Calculated properties

Ga4 Mn3 O12 Y1 (Im3̄) was studied in r²SCAN+rVV10 (remark: not the ground state), where its formation energy from the elements equals -2.36 eV per atom.
vanadium(III) oxyfluoride(001) (Pnma) (10.3 Å film) was studied in HISS, where its electron affinity equals 3.98 eV.
Within GGA-PBEsol, Ga2 Pd2 Y1 Zn1 (P3̄m1) is found to have a density of states within about 0.2 eV of the Fermi energy of 0.429 states/eV per atom.
A neutral vacancy on the Ta sublattice (V_Ta) in Br6 Cs2 Ta1 (Fm3̄m) (36-atom cell, from the pure elements) was studied in rev-vdW-DF2 (remark: doubtful: it includes the strain energy of another functional's geometry), where its defect formation enthalpy ΔHf equals 3.35 eV.